Simulation summary

compound & symmetry & theory & result \\
\hline
Au1 K1 Se1 & Cmcm, No. 63 & Boltzmann equation in r2SCAN+rVV10 & r2SCAN BTE coherent share of κ_lat at room temperature 8.33 %; lattice thermal conductivity anisotropy ratio κ_max/κ_min at room temperature (BTE, r2SCAN) 3.13; minimum over directions of the lattice thermal conductivity κ_l at room temperature from r2SCAN Boltzmann transport 0.50 W/(m K); mean phonon Γ/ω at room temperature (r2SCAN BTE) 5.92 %; r²SCAN+rVV10 κ_l,avg at room temperature 0.90 W/(m K) \\
O6 Sn2 Ti1 & P42/mnm, No. 136 & Boltzmann equation in r2SCAN & r2SCAN BTE coherent share of κ_lat at room temperature 2.85 %; lattice thermal conductivity anisotropy ratio κ_max/κ_min at room temperature (BTE, r2SCAN) 1.21; minimum over directions of the lattice thermal conductivity κ_l at room temperature from r2SCAN Boltzmann transport 17.60 W/(m K); mean phonon Γ/ω at room temperature (r2SCAN BTE) 1.43 %; lattice thermal conductivity (κ_xx + κ_yy + κ_zz)/3 at room temperature (r2SCAN, BTE) 18.82 W/(m K); direction-averaged κ_L (r2SCAN, 300 K, 20 nm grains) 6.35 W/(m K) \\